First-principles data

Task: estimate the r2SCAN+rVV10 result for Ta6 cluster on defective freestanding 1L-MoS2, with 1 of every 16 top-face S atoms missing (lowest total energy among the structures sampled, no cluster-surface reaction) (remark: this method missed its lab check; each separated part has a vacancy of its own; rests on an intact structure that is metastable against reacting with the surface).
Answer: E_b = [n E_adatom/slab − E_cluster/slab − (n − 1) E_slab]/n -0.13 eV, energy to remove one atom from the cluster as an isolated adatom 0.96 eV, binding energy relative to separate adsorbed clusters of 4 and 2 atoms (positive if bound) 1.45 eV and binding energy relative to separate adsorbed clusters of 3 and 3 atoms (positive if bound) 2.10 eV

Task: estimate the DFT (PBEsol) result for an adsorbed platinum cluster of 6 atoms on clean AlN(10-10) (lowest total energy among the structures sampled, no cluster-surface reaction) (remark: the same calculation in r2SCAN+rVV10 missed its lab check; a larger cell may hold a lower, longer shape).
Answer: E_b = [n E_adatom/slab − E_cluster/slab − (n − 1) E_slab]/n 0.98 eV, energy to remove one atom from the cluster as an isolated adatom 1.61 eV, energy per atom above the bulk-metal reference 0.96 eV, binding energy relative to separate adsorbed clusters of 4 and 2 atoms (positive if bound) 2.23 eV and binding energy relative to separate adsorbed clusters of 3 and 3 atoms (positive if bound) 2.48 eV